HfS2 in Fd-3m, (001) surface, 10.2 Å film by r²SCAN+D3(BJ) → electron affinity 5.05 eV
SnZnO2 in Pm, (010) surface, 8.5 Å film by r²SCAN → electron affinity 3.19 eV